LAK ΔSCF on r2SCAN geometries predicts that a Zn atom (with a share of the trapped electrons; neighbours O at 1.97, 2.00 and 2.07 Å; nearest metal Zn at 2.51 Å; 1.81 Å from the defect) at an O vacancy (charge 0; the missing O was bonded to 4 Zn; nearest metals Zn at 1.6 Å, Zn at 1.8 Å, Zn at 1.8 Å, Zn at 2.2 Å and Zn at 2.7 Å) in indium zinc oxide (amorphous, 1 In per 5 Zn) (remark: not checked against measurements; a learned potential made the glass; it may ionize in a larger cell) has a core-level Zn 2p binding-energy shift (relative to its element's mean in the defect-free film) of -0.16 eV.